Relaxed structures from a DFT study of Si on Zr's site next to Ta on Zr's site in ZrO2 (P21/c)

They can include metastable forms and reference structures, such as a clean host or a free molecule. Learned potentials proposed many of the starting structures, and made any amorphous part.

A periodic cell (O96SiTaZr46, charge +1), relaxed in HSE06:
144
Lattice="-4.2653 -10.3944 -5.2491 4.2653 -10.3944 5.2491 -11.1837 5.1972 5.2491" pbc="T T T"
Zr -3.369 -10.184 -3.741
O -4.924 -9.057 -2.758
O -4.493 -11.721 -2.502
O -4.47 -6.54 -2.464
O -2.536 -14.608 -1.912
O -7.739 -9.473 -1.88
O -2.585 -9.465 -1.844
O -2.599 -4.362 -1.761
Zr -6.064 -10.618 -1.541
Zr -6.047 -5.415 -1.514
Zr -3.776 -13.201 -1.114
Zr -8.949 -8.017 -1.115
Zr -3.813 -8.038 -1.12
O -2.069 -17.269 -0.795
O -7.258 -12.095 -0.798
O -2.117 -12.052 -0.76
O -12.433 -6.903 -0.767
O -7.243 -6.881 -0.775
O -1.897 -7.065 -0.444
O -0.26 -19.519 -0.15
O -5.348 -14.326 -0.145
O -0.221 -14.331 -0.117
O -10.519 -9.126 -0.142
O -5.343 -9.134 -0.149
O -10.526 -3.94 -0.146
O -5.367 -3.943 -0.11
O -0.236 -3.918 -0.076
O -4.943 -11.67 0.127
O -10.085 -6.474 0.121
O -4.879 -6.475 0.131
O -3.019 -13.908 0.761
O -8.168 -8.721 0.757
O -13.349 -3.536 0.757
O -8.182 -3.521 0.766
O -3.026 -3.529 0.772
O -3.123 -8.672 0.851
Zr -1.342 -17.969 1.091
Zr -6.503 -12.791 1.09
Zr -1.334 -12.756 1.099
Zr -11.643 -7.587 1.099
Zr -6.485 -7.577 1.104
Zr -11.654 -2.391 1.114
Zr -6.488 -2.388 1.116
Zr -1.336 -2.365 1.091
Si -1.872 -7.661 1.157
Zr 0.859 -10.099 1.432
Zr -4.234 -15.363 1.526
Zr -9.383 -10.176 1.514
Zr -9.393 -4.982 1.513
Zr -4.235 -4.988 1.522
Ta 0.9 -4.993 1.52
Zr -4.234 0.245 1.467
Zr 0.926 -15.395 1.568
Zr -4.313 -10.23 1.554
O -2.528 -16.484 1.846
O -2.582 -11.288 1.845
O -12.868 -6.132 1.833
O -7.693 -6.123 1.849
O -7.702 -0.908 1.831
O -2.55 -0.888 1.815
O -7.705 -11.33 1.859
O -2.463 -6.306 1.896
O -12.905 -1.026 2.009
O -0.833 -8.552 2.133
O -10.954 -3.874 2.445
O -0.605 -3.854 2.442
O -5.813 -14.264 2.489
O -0.625 -14.227 2.515
O -10.953 -9.062 2.49
O -5.848 -9.069 2.503
O -5.782 -3.891 2.491
O -5.801 1.326 2.454
O -10.543 -11.719 2.74
O -0.26 -11.627 2.734
O -10.51 -6.546 2.736
O -5.351 -6.533 2.749
O -5.36 -1.348 2.734
O -5.37 -16.923 2.753
O -5.372 -11.731 2.757
O -10.524 -1.338 2.756
O 0.022 -6.222 2.896
O 1.512 -9.457 3.336
O -3.421 -4.303 3.341
O -8.633 -14.665 3.385
O -3.47 -14.672 3.396
O -8.634 -9.492 3.404
O -3.524 -9.502 3.415
O -8.61 -4.283 3.383
O -8.627 0.917 3.401
Zr -6.951 -15.827 3.724
Zr -12.067 -10.578 3.724
Zr -6.951 -10.615 3.746
Zr -1.857 -10.643 3.746
Zr -12.058 -5.427 3.702
Zr -6.942 -5.425 3.727
Zr -1.731 -5.426 3.743
Zr -6.919 -0.221 3.706
Zr -12.04 -0.257 3.816
Zr -9.859 -13.211 4.148
Zr 0.457 -13.206 4.149
Zr 0.461 -7.895 4.086
Zr -4.678 -2.835 4.127
Zr -9.863 2.375 4.145
Zr -4.711 -13.231 4.153
Zr -9.843 -8.024 4.157
Zr -4.697 -8.009 4.165
Zr -9.823 -2.81 4.15
O 2.141 -12.078 4.438
O -8.073 -1.714 4.44
O -8.181 -12.053 4.515
O -3.002 -12.092 4.481
O -8.145 -6.903 4.477
O -2.998 -6.868 4.488
O -1.095 -9.115 5.006
O -11.261 -4.044 4.994
O -6.27 -9.128 5.149
O -6.25 -3.928 5.118
O -10.941 -11.661 5.399
O -5.823 -11.67 5.383
O -0.667 -11.673 5.371
O -10.95 -6.511 5.375
O -5.818 -6.465 5.382
O -0.668 -6.466 5.393
O -5.766 -1.265 5.366
O -10.691 -1.081 5.371
O -10.978 3.941 5.358
O -3.926 -8.713 6.026
O 1.213 -8.664 5.984
O -9.04 -3.472 6.024
O -3.904 -3.547 5.989
O -9.117 1.636 6.047
O -9.059 -8.742 6.059
Zr -2.241 -7.573 6.344
Zr -7.363 -2.355 6.327
Zr -7.394 -7.569 6.363
Zr -5.141 -10.177 6.788
Zr -5.145 -4.975 6.771
O -8.619 -6.051 7.046
O -3.459 -6.128 7.113
O -8.612 -0.836 7.059
O -6.718 -3.857 7.74
O -6.726 -9.081 7.793
O -6.303 -6.528 8
Zr -7.883 -5.386 8.93

A periodic cell (O96SiTaZr46, charge -1), relaxed in HSE06:
144
Lattice="-4.2653 -10.3944 -5.2491 4.2653 -10.3944 5.2491 -11.1837 5.1972 5.2491" pbc="T T T"
Zr -3.38 -10.182 -3.738
O -4.975 -9.083 -2.671
O -4.472 -6.552 -2.51
O -4.513 -11.717 -2.435
O -2.586 -9.47 -1.865
O -2.606 -14.691 -1.834
O -7.78 -9.514 -1.821
O -2.617 -4.306 -1.837
Zr -6.063 -10.617 -1.498
Zr -6.05 -5.431 -1.544
Zr -3.816 -13.211 -1.099
Zr -8.964 -8.023 -1.095
Zr -3.814 -8.027 -1.095
O -2.078 -17.349 -0.818
O -7.275 -12.115 -0.754
O -2.12 -12.076 -0.777
O -12.378 -6.896 -0.803
O -7.252 -6.913 -0.795
O -2.106 -6.895 -0.785
O -5.38 -14.333 -0.126
O -0.228 -14.289 -0.128
O -10.519 -9.141 -0.121
O -5.386 -9.137 -0.089
O -0.227 -9.123 -0.131
O -10.497 -3.942 -0.136
O -5.393 -3.936 -0.125
O -0.239 -3.943 -0.126
O -0.101 -19.365 0.089
O -10.058 -6.468 0.126
O -4.922 -6.463 0.11
O -4.947 -11.67 0.156
O -13.195 -3.623 0.716
O -3.057 -13.885 0.792
O -8.195 -8.704 0.793
O -3.052 -8.702 0.787
O -8.196 -3.486 0.799
O -3.042 -3.507 0.765
Zr -1.3 -18.009 1.101
Zr -6.502 -12.791 1.115
Zr -1.352 -12.778 1.096
Zr -11.645 -7.583 1.096
Zr -6.488 -7.584 1.096
Zr -1.346 -7.568 1.093
Zr -11.644 -2.387 1.089
Zr -6.498 -2.366 1.105
Zr -1.313 -2.352 1.097
Zr -4.239 -15.381 1.524
Zr 0.911 -15.359 1.513
Zr -9.405 -10.183 1.537
Zr -4.26 -10.18 1.538
Zr 0.853 -10.176 1.499
Zr -9.398 -4.98 1.528
Zr -4.24 -4.969 1.507
Zr 0.917 -4.961 1.508
Zr -4.246 0.219 1.528
O -2.54 -16.469 1.826
O -2.562 -11.297 1.842
O -7.693 -6.1 1.834
O -2.542 -6.091 1.829
O -7.705 -0.877 1.832
O -7.708 -11.318 1.856
O -12.813 -6.113 1.857
O -2.56 -0.91 1.863
O -5.81 -14.255 2.503
O -0.681 -14.276 2.494
O -10.96 -9.057 2.51
O -5.828 -9.064 2.518
O -0.705 -9.06 2.477
O -10.944 -3.857 2.507
O -5.816 -3.862 2.496
O -0.661 -3.856 2.497
O -5.829 1.339 2.499
O -5.378 -16.929 2.74
O -0.251 -11.753 2.732
O -5.357 -6.541 2.724
O -0.212 -6.538 2.747
O -10.525 -11.715 2.765
O -5.375 -11.73 2.761
O -10.483 -6.526 2.759
O -10.507 -1.322 2.759
O -5.383 -1.336 2.752
O -8.625 -14.742 3.337
O -3.493 -14.7 3.422
O -8.625 -9.48 3.413
O -3.497 -9.502 3.42
O -8.622 -4.289 3.415
O -3.483 -4.294 3.394
O -8.662 0.918 3.415
O 1.503 -9.661 3.456
Si 2.88 -10.748 3.609
Zr -6.917 -15.811 3.72
Zr -12.077 -10.617 3.732
Zr -6.942 -10.621 3.742
Zr -1.781 -10.614 3.722
Zr -12.085 -5.42 3.706
Zr -6.917 -5.407 3.701
Zr -1.774 -5.414 3.713
Zr -12.083 -0.214 3.729
Zr -6.961 -0.2 3.721
Zr 0.434 -13.232 4.147
Zr -4.683 -8.011 4.141
Zr -4.695 -2.827 4.145
Zr -9.892 2.481 4.145
Zr -9.858 -13.278 4.161
Zr -4.685 -13.211 4.152
Zr -9.825 -8.009 4.163
Zr 0.459 -8.022 4.161
Zr -9.838 -2.814 4.152
O -2.966 -6.911 4.434
O -8.15 -12.105 4.458
O -2.988 -12.091 4.465
O 2.113 -12.067 4.458
O -8.116 -6.861 4.504
O -8.125 -1.713 4.459
O -6.26 -9.096 5.142
O -1.126 -9.125 5.127
O -6.228 -3.961 5.129
O -5.745 -6.376 5.325
O -0.667 -11.657 5.373
O -10.954 -11.595 5.36
O -5.812 -11.642 5.376
O -10.964 -6.456 5.366
O -0.644 -6.468 5.364
O -10.947 -1.27 5.373
O -5.8 -1.274 5.38
O -10.816 3.775 5.575
O -9.059 -8.695 6.034
O -3.935 -8.671 6.037
O -3.932 -3.585 6.034
O -9.038 1.661 6.01
O 1.205 -8.682 6.055
O -9.07 -3.524 6.066
Zr -2.232 -7.568 6.337
Zr -7.329 -7.539 6.361
Zr -7.358 -2.372 6.355
Zr -5.148 -10.145 6.8
Ta -5.15 -4.987 6.788
O -3.414 -6.021 7.016
O -8.585 -11.314 7.087
O -8.575 -0.903 7.088
O -8.641 -6.162 7.193
O -6.484 -3.802 7.612
O -6.748 -9.037 7.769
O -5.962 -6.575 7.771

A periodic cell (O96SiTaZr46, charge +1), relaxed in DD-r2SCAN (20.6% exact exchange):
144
Lattice="-4.2734 -10.3983 -5.2344 4.2734 -10.3983 5.2344 -11.1317 5.1992 5.2344" pbc="T T T"
Zr -3.373 -10.19 -3.726
O -4.925 -9.056 -2.739
O -4.48 -11.724 -2.495
O -4.461 -6.543 -2.459
O -2.545 -14.625 -1.887
O -7.737 -9.492 -1.854
O -2.594 -9.479 -1.818
O -2.613 -4.381 -1.733
Zr -6.049 -10.612 -1.531
Zr -6.032 -5.409 -1.505
Zr -3.771 -13.197 -1.105
Zr -8.928 -8.011 -1.107
Zr -3.802 -8.031 -1.11
O -2.052 -17.293 -0.808
O -7.223 -12.114 -0.808
O -2.098 -12.072 -0.768
O -12.386 -6.918 -0.774
O -7.209 -6.901 -0.785
O -1.88 -7.079 -0.44
O -0.265 -19.526 -0.138
O -5.338 -14.33 -0.134
O -0.227 -14.335 -0.105
O -10.495 -9.128 -0.131
O -5.331 -9.133 -0.138
O -10.501 -3.939 -0.134
O -5.357 -3.942 -0.099
O -0.237 -3.921 -0.064
O -4.919 -11.668 0.126
O -10.047 -6.471 0.12
O -4.856 -6.471 0.13
O -3.022 -13.889 0.783
O -8.154 -8.701 0.777
O -13.319 -3.518 0.773
O -8.168 -3.497 0.787
O -3.024 -3.51 0.791
O -3.122 -8.651 0.872
Zr -1.333 -17.979 1.093
Zr -6.476 -12.798 1.091
Zr -1.323 -12.763 1.1
Zr -11.602 -7.591 1.101
Zr -6.459 -7.58 1.106
Zr -11.613 -2.395 1.116
Zr -6.461 -2.389 1.117
Zr -1.326 -2.368 1.095
Si -1.861 -7.659 1.162
Zr 0.862 -10.108 1.437
Zr -4.217 -15.372 1.527
Zr -9.351 -10.181 1.514
Zr -9.36 -4.984 1.515
Zr -4.215 -4.991 1.524
Ta 0.908 -4.993 1.52
Zr -4.218 0.243 1.469
Zr 0.927 -15.404 1.568
Zr -4.291 -10.233 1.552
O -2.497 -16.467 1.827
O -7.66 -11.313 1.842
O -2.546 -11.262 1.824
O -12.81 -6.114 1.819
O -7.647 -6.1 1.831
O -7.655 -0.885 1.813
O -2.518 -0.865 1.797
O -2.435 -6.293 1.882
O -12.852 -1.013 2
O -0.835 -8.55 2.146
O -0.597 -3.854 2.447
O -5.793 -14.265 2.493
O -0.621 -14.23 2.518
O -10.917 -9.059 2.493
O -5.826 -9.066 2.506
O -10.92 -3.871 2.453
O -5.761 -3.887 2.495
O -5.78 1.331 2.459
O -5.334 -16.927 2.744
O -10.494 -11.721 2.73
O -5.337 -11.735 2.748
O -0.238 -11.635 2.726
O -10.461 -6.546 2.728
O -5.317 -6.533 2.741
O -5.324 -1.345 2.724
O -10.477 -1.336 2.75
O 0.041 -6.224 2.881
O 1.507 -9.48 3.35
O -3.408 -4.316 3.35
O -8.607 -14.684 3.396
O -3.46 -14.695 3.41
O -8.609 -9.512 3.415
O -3.514 -9.521 3.428
O -8.588 -4.299 3.398
O -8.601 0.903 3.411
Zr -6.913 -15.823 3.718
Zr -12.016 -10.575 3.719
Zr -6.912 -10.611 3.739
Zr -1.831 -10.635 3.737
Zr -12.006 -5.421 3.698
Zr -6.906 -5.417 3.722
Zr -1.708 -5.42 3.736
Zr -6.883 -0.213 3.701
Zr -11.992 -0.25 3.814
Zr -9.815 -13.208 4.141
Zr -4.68 -13.226 4.146
Zr 0.472 -13.203 4.141
Zr -9.798 -8.019 4.15
Zr 0.474 -7.892 4.076
Zr -4.648 -2.827 4.119
Zr -9.819 2.384 4.138
Zr -4.668 -8.003 4.158
Zr -9.786 -2.802 4.15
O 2.17 -12.102 4.413
O -8.02 -1.73 4.416
O -8.125 -12.07 4.493
O -2.956 -12.111 4.452
O -8.088 -6.923 4.452
O -2.959 -6.884 4.466
O -1.08 -9.115 5.005
O -11.22 -4.043 4.999
O -6.239 -9.13 5.145
O -6.218 -3.927 5.115
O -5.722 -1.26 5.349
O -10.918 3.946 5.343
O -10.883 -11.661 5.383
O -5.776 -11.669 5.368
O -0.634 -11.671 5.353
O -10.888 -6.51 5.36
O -5.773 -6.463 5.366
O -0.637 -6.463 5.375
O -10.633 -1.076 5.36
O -3.906 -8.693 6.031
O 1.218 -8.646 5.988
O -3.882 -3.527 5.991
O -9.006 -3.449 6.033
O -9.078 1.657 6.05
O -9.022 -8.726 6.064
Zr -2.206 -7.578 6.331
Zr -7.316 -2.358 6.314
Zr -7.346 -7.575 6.351
Zr -5.1 -10.182 6.774
Zr -5.104 -4.979 6.758
O -8.553 -6.033 7.015
O -8.546 -0.813 7.027
O -3.406 -6.108 7.083
O -6.675 -3.853 7.729
O -6.685 -9.08 7.781
O -6.246 -6.528 7.978
Zr -7.825 -5.38 8.911

A periodic cell (O96SiTaZr46, charge -1), relaxed in DD-r2SCAN (20.6% exact exchange):
144
Lattice="-4.2734 -10.3983 -5.2344 4.2734 -10.3983 5.2344 -11.1317 5.1992 5.2344" pbc="T T T"
Zr -3.386 -10.191 -3.731
O -4.979 -9.083 -2.662
O -4.462 -6.556 -2.51
O -4.504 -11.722 -2.436
O -2.623 -14.72 -1.808
O -7.782 -9.539 -1.8
O -2.601 -9.493 -1.843
O -2.631 -4.327 -1.816
Zr -6.051 -10.616 -1.495
Zr -6.038 -5.427 -1.54
Zr -3.811 -13.21 -1.097
Zr -8.944 -8.021 -1.095
Zr -3.809 -8.024 -1.094
O -2.059 -17.381 -0.839
O -7.242 -12.139 -0.771
O -2.102 -12.102 -0.794
O -12.329 -6.919 -0.819
O -7.218 -6.939 -0.815
O -2.089 -6.917 -0.801
O -5.372 -14.34 -0.121
O -0.234 -14.297 -0.122
O -10.496 -9.147 -0.116
O -5.378 -9.143 -0.085
O -0.235 -9.128 -0.127
O -10.473 -3.945 -0.131
O -5.387 -3.939 -0.12
O -0.245 -3.946 -0.121
O -0.101 -19.372 0.09
O -4.925 -11.672 0.148
O -10.021 -6.469 0.118
O -4.902 -6.463 0.104
O -13.163 -3.608 0.729
O -3.064 -13.865 0.811
O -8.184 -8.686 0.807
O -3.057 -8.681 0.803
O -8.185 -3.465 0.814
O -3.046 -3.487 0.777
Zr -1.293 -18.02 1.097
Zr -6.478 -12.801 1.11
Zr -1.344 -12.788 1.092
Zr -11.606 -7.591 1.092
Zr -6.465 -7.592 1.092
Zr -1.338 -7.574 1.089
Zr -11.602 -2.391 1.084
Zr -6.474 -2.372 1.1
Zr -1.305 -2.357 1.092
Zr -4.223 -15.391 1.517
Zr 0.912 -15.371 1.508
Zr -9.374 -10.191 1.531
Zr -4.244 -10.189 1.532
Zr 0.851 -10.185 1.493
Zr -9.365 -4.986 1.521
Zr -4.224 -4.975 1.501
Zr 0.918 -4.969 1.503
Zr -4.23 0.214 1.522
O -2.509 -16.451 1.797
O -7.665 -11.302 1.832
O -2.531 -11.275 1.816
O -12.756 -6.097 1.835
O -7.648 -6.081 1.809
O -2.512 -6.07 1.803
O -7.66 -0.856 1.806
O -2.533 -0.891 1.839
O -5.79 -14.258 2.5
O -0.676 -14.28 2.492
O -10.926 -9.059 2.509
O -5.809 -9.064 2.515
O -0.701 -9.06 2.474
O -10.909 -3.857 2.505
O -5.797 -3.86 2.493
O -0.656 -3.854 2.494
O -5.81 1.343 2.497
O -5.346 -16.936 2.724
O -0.236 -11.76 2.716
O -5.342 -11.736 2.746
O -10.435 -6.531 2.744
O -5.325 -6.544 2.712
O -0.195 -6.541 2.732
O -10.459 -1.324 2.744
O -5.35 -1.338 2.737
O -10.477 -11.72 2.751
O -8.598 -14.764 3.34
O -3.487 -14.73 3.43
O -8.6 -9.501 3.419
O -3.491 -9.527 3.429
O -8.599 -4.311 3.422
O -3.474 -4.315 3.398
O -8.637 0.898 3.42
O 1.486 -9.691 3.465
Si 2.87 -10.75 3.6
Zr -6.882 -15.812 3.708
Zr -12.027 -10.617 3.721
Zr -6.905 -10.619 3.73
Zr -1.761 -10.611 3.711
Zr -12.036 -5.417 3.694
Zr -6.882 -5.403 3.692
Zr -1.754 -5.41 3.701
Zr -12.033 -0.208 3.718
Zr -6.925 -0.195 3.711
Zr -9.816 -13.277 4.146
Zr -4.658 -13.211 4.138
Zr 0.445 -13.232 4.133
Zr -4.655 -8.008 4.129
Zr 0.472 -8.019 4.147
Zr -9.795 -2.811 4.138
Zr -4.668 -2.823 4.132
Zr -9.846 2.485 4.131
Zr -9.782 -8.007 4.151
O -8.092 -12.127 4.427
O -2.945 -12.119 4.43
O 2.137 -12.092 4.424
O -2.926 -6.933 4.403
O -8.069 -1.735 4.427
O -8.063 -6.88 4.478
O -6.229 -9.101 5.132
O -1.112 -9.129 5.118
O -6.197 -3.964 5.119
O -10.894 -11.599 5.338
O -10.906 -6.457 5.343
O -0.615 -6.468 5.341
O -5.702 -6.374 5.31
O -0.638 -11.659 5.351
O -5.764 -11.644 5.353
O -10.888 -1.269 5.351
O -5.755 -1.275 5.359
O -10.756 3.777 5.552
O -9.024 -8.678 6.034
O -3.915 -8.653 6.036
O -3.909 -3.571 6.03
O -8.999 1.677 6.01
O 1.209 -8.665 6.054
O -9.035 -3.509 6.067
Zr -2.202 -7.574 6.319
Zr -7.285 -7.544 6.346
Zr -7.311 -2.379 6.338
Zr -5.107 -10.154 6.778
Ta -5.11 -4.991 6.77
O -8.518 -11.298 7.049
O -3.368 -6.006 6.98
O -8.509 -0.884 7.05
O -8.58 -6.145 7.167
O -6.436 -3.801 7.593
O -5.91 -6.579 7.749
O -6.704 -9.038 7.751

A periodic cell (O96SiTaZr46, charge +1), relaxed in r2SCAN:
144
Lattice="-4.2817 -10.4501 -5.2588 4.2817 -10.4501 5.2588 -11.1779 5.2251 5.2588" pbc="T T T"
Zr -3.383 -10.236 -3.746
O -4.944 -9.101 -2.754
O -4.489 -11.783 -2.505
O -4.47 -6.577 -2.47
O -2.55 -14.701 -1.889
O -7.762 -9.543 -1.858
O -2.601 -9.53 -1.823
O -2.621 -4.405 -1.736
Zr -6.067 -10.671 -1.537
Zr -6.05 -5.441 -1.51
Zr -3.784 -13.269 -1.113
Zr -8.961 -8.056 -1.114
Zr -3.819 -8.077 -1.117
O -2.058 -17.383 -0.817
O -7.247 -12.179 -0.817
O -2.104 -12.135 -0.776
O -12.429 -6.957 -0.783
O -7.234 -6.939 -0.794
O -1.886 -7.115 -0.446
O -0.269 -19.624 -0.14
O -5.36 -14.402 -0.136
O -0.231 -14.406 -0.106
O -10.536 -9.174 -0.133
O -5.354 -9.18 -0.14
O -10.542 -3.96 -0.135
O -5.379 -3.963 -0.101
O -0.242 -3.941 -0.067
O -4.933 -11.725 0.127
O -10.08 -6.503 0.122
O -4.872 -6.502 0.131
O -3.034 -13.954 0.793
O -8.185 -8.741 0.786
O -13.368 -3.531 0.782
O -8.198 -3.511 0.795
O -3.036 -3.524 0.8
O -3.137 -8.691 0.879
Zr -1.337 -18.063 1.1
Zr -6.499 -12.857 1.098
Zr -1.326 -12.821 1.108
Zr -11.643 -7.625 1.108
Zr -6.482 -7.613 1.114
Zr -11.654 -2.402 1.123
Zr -6.483 -2.396 1.124
Zr -1.329 -2.376 1.102
Si -1.869 -7.693 1.167
Zr 0.862 -10.154 1.444
Zr -4.236 -15.443 1.532
Zr -9.388 -10.227 1.519
Zr -9.398 -5.004 1.52
Zr -4.233 -5.012 1.528
Ta 0.908 -5.017 1.526
Zr -4.236 0.249 1.472
Zr 0.926 -15.475 1.573
Zr -4.312 -10.28 1.557
O -2.508 -16.545 1.831
O -7.688 -11.365 1.844
O -2.556 -11.313 1.827
O -12.857 -6.141 1.822
O -7.678 -6.127 1.835
O -7.685 -0.887 1.817
O -2.529 -0.867 1.8
O -2.446 -6.319 1.887
O -12.899 -1.012 2.002
O -0.837 -8.587 2.157
O -5.82 -14.335 2.504
O -0.63 -14.3 2.529
O -10.962 -9.103 2.504
O -5.853 -9.11 2.516
O -10.965 -3.889 2.463
O -5.788 -3.906 2.505
O -0.605 -3.872 2.457
O -5.807 1.338 2.469
O -10.53 -11.78 2.745
O -0.239 -11.695 2.741
O -10.498 -6.579 2.742
O -5.344 -1.353 2.739
O -5.354 -17.013 2.758
O -5.356 -11.794 2.762
O -5.337 -6.566 2.755
O -10.514 -1.343 2.765
O 0.041 -6.255 2.895
O -8.643 -14.762 3.418
O -3.478 -14.772 3.431
O -8.645 -9.563 3.437
O -3.531 -9.57 3.448
O 1.509 -9.529 3.37
O -8.623 -4.323 3.418
O -3.425 -4.34 3.371
O -8.636 0.903 3.432
Zr -6.941 -15.908 3.738
Zr -12.06 -10.632 3.739
Zr -12.052 -5.453 3.718
Zr -6.934 -5.449 3.742
Zr -6.91 -0.22 3.72
Zr -6.94 -10.668 3.759
Zr -1.841 -10.693 3.756
Zr -1.718 -5.452 3.754
Zr -12.039 -0.255 3.833
Zr 0.468 -7.934 4.09
Zr -4.672 -2.846 4.136
Zr -9.857 -13.279 4.158
Zr -4.704 -13.298 4.164
Zr 0.466 -13.273 4.159
Zr -9.84 -8.063 4.167
Zr -4.691 -8.048 4.175
Zr -9.828 -2.821 4.166
Zr -9.861 2.39 4.156
O 2.173 -12.166 4.428
O -8.056 -1.741 4.433
O -2.973 -12.175 4.469
O -8.158 -12.136 4.507
O -8.122 -6.96 4.468
O -2.974 -6.923 4.482
O -1.092 -9.161 5.026
O -11.271 -4.062 5.022
O -6.251 -3.948 5.137
O -6.271 -9.176 5.167
O -10.925 -11.718 5.409
O -5.801 -11.727 5.395
O -0.64 -11.729 5.38
O -10.93 -6.541 5.386
O -5.797 -6.494 5.393
O -0.642 -6.495 5.402
O -5.746 -1.265 5.375
O -10.675 -1.082 5.386
O -10.961 3.967 5.369
O 1.215 -8.685 6.02
O -3.904 -3.54 6.025
O -9.062 -8.766 6.097
O -3.928 -8.733 6.065
O -9.047 -3.463 6.065
O -9.119 1.668 6.083
Zr -7.349 -2.365 6.346
Zr -7.378 -7.608 6.382
Zr -2.22 -7.611 6.362
Zr -5.129 -10.228 6.803
Zr -5.133 -4.999 6.787
O -8.591 -6.059 7.041
O -3.427 -6.135 7.111
O -8.584 -0.815 7.057
O -6.721 -9.124 7.816
O -6.712 -3.871 7.763
O -6.275 -6.561 8.017
Zr -7.862 -5.412 8.955

A periodic cell (O96SiTaZr46, charge -1), relaxed in r2SCAN:
144
Lattice="-4.2817 -10.4501 -5.2588 4.2817 -10.4501 5.2588 -11.1779 5.2251 5.2588" pbc="T T T"
Zr -3.398 -10.238 -3.751
O -4.995 -9.128 -2.68
O -4.47 -6.59 -2.521
O -4.512 -11.782 -2.448
O -2.628 -14.797 -1.811
O -7.806 -9.589 -1.803
O -2.61 -9.546 -1.844
O -2.637 -4.349 -1.819
Zr -6.068 -10.674 -1.499
Zr -6.054 -5.459 -1.546
Zr -3.824 -13.281 -1.103
Zr -8.977 -8.065 -1.102
Zr -3.822 -8.068 -1.102
O -2.065 -17.467 -0.846
O -7.265 -12.203 -0.78
O -2.106 -12.168 -0.804
O -12.374 -6.955 -0.827
O -7.242 -6.976 -0.823
O -2.094 -6.954 -0.81
O -5.393 -14.413 -0.122
O -0.237 -14.372 -0.124
O -10.537 -9.193 -0.117
O -5.399 -9.188 -0.089
O -0.24 -9.173 -0.129
O -10.517 -3.965 -0.132
O -5.407 -3.958 -0.122
O -0.25 -3.965 -0.121
O -0.123 -19.49 0.067
O -4.938 -11.729 0.149
O -10.053 -6.5 0.119
O -4.916 -6.494 0.105
O -13.226 -3.612 0.742
O -3.075 -13.931 0.819
O -8.215 -8.726 0.816
O -3.068 -8.721 0.813
O -8.216 -3.48 0.823
O -3.055 -3.5 0.785
Zr -1.296 -18.108 1.102
Zr -6.502 -12.861 1.117
Zr -1.346 -12.847 1.1
Zr -11.646 -7.623 1.099
Zr -6.487 -7.624 1.099
Zr -1.342 -7.606 1.096
Zr -11.645 -2.397 1.091
Zr -6.497 -2.379 1.108
Zr -1.308 -2.364 1.101
Zr -4.24 -15.464 1.523
Zr 0.912 -15.442 1.514
Zr -9.411 -10.238 1.535
Zr -4.262 -10.235 1.536
Zr 0.849 -10.227 1.497
Zr -9.404 -5.007 1.526
Zr -4.242 -4.994 1.507
Zr 0.919 -4.989 1.509
Zr -4.249 0.22 1.528
O -2.518 -16.532 1.801
O -7.693 -11.353 1.835
O -2.539 -11.328 1.819
O -12.803 -6.12 1.835
O -7.677 -6.108 1.813
O -2.522 -6.096 1.807
O -7.689 -0.857 1.81
O -2.542 -0.89 1.843
O -5.818 -14.329 2.511
O -0.685 -14.349 2.503
O -10.971 -9.105 2.519
O -5.836 -9.108 2.524
O -0.704 -9.105 2.487
O -10.956 -3.876 2.515
O -5.824 -3.879 2.505
O -0.663 -3.873 2.506
O -5.837 1.351 2.508
O -5.365 -17.021 2.737
O -0.231 -11.816 2.732
O -5.343 -6.576 2.725
O -0.195 -6.575 2.746
O -10.514 -11.786 2.763
O -5.36 -11.796 2.759
O -10.474 -6.566 2.757
O -10.496 -1.331 2.757
O -5.369 -1.345 2.752
O -8.637 -14.838 3.36
O -8.637 -9.554 3.441
O -3.506 -9.578 3.45
O -8.635 -4.337 3.443
O -3.49 -4.339 3.419
O -8.673 0.899 3.443
O -3.503 -14.806 3.451
O 1.511 -9.731 3.483
Si 2.88 -10.811 3.604
Zr -6.911 -15.896 3.725
Zr -12.073 -10.675 3.74
Zr -6.932 -10.678 3.75
Zr -1.77 -10.669 3.732
Zr -12.082 -5.449 3.712
Zr -6.909 -5.435 3.711
Zr -1.762 -5.442 3.721
Zr -12.077 -0.213 3.738
Zr -6.954 -0.201 3.731
Zr -4.679 -8.052 4.146
Zr -9.891 2.495 4.148
Zr -9.861 -13.348 4.163
Zr -4.682 -13.282 4.156
Zr 0.442 -13.3 4.152
Zr -9.824 -8.053 4.168
Zr 0.469 -8.063 4.165
Zr -9.837 -2.829 4.154
Zr -4.691 -2.841 4.151
O -8.125 -12.192 4.442
O -2.961 -12.183 4.446
O 2.15 -12.147 4.442
O -2.941 -6.971 4.419
O -8.103 -1.748 4.444
O -8.096 -6.919 4.493
O -1.125 -9.177 5.141
O -6.229 -3.985 5.146
O -6.261 -9.149 5.153
O -5.723 -6.408 5.335
O -10.934 -11.663 5.365
O -5.788 -11.702 5.38
O -0.642 -11.717 5.378
O -10.947 -6.487 5.37
O -0.619 -6.5 5.366
O -10.929 -1.274 5.377
O -5.78 -1.281 5.386
O -10.806 3.807 5.569
O -9.043 1.694 6.046
O -9.065 -8.717 6.067
O -3.938 -8.693 6.07
O 1.206 -8.706 6.086
O -3.934 -3.58 6.066
O -9.076 -3.524 6.097
Zr -7.314 -7.58 6.374
Zr -2.216 -7.606 6.35
Zr -7.343 -2.39 6.371
Zr -5.135 -10.2 6.808
Ta -5.143 -5.012 6.801
O -3.394 -6.037 7.01
O -8.556 -11.348 7.077
O -8.547 -0.886 7.077
O -8.612 -6.169 7.196
O -6.499 -3.839 7.642
O -6.74 -9.081 7.786
O -5.955 -6.6 7.799
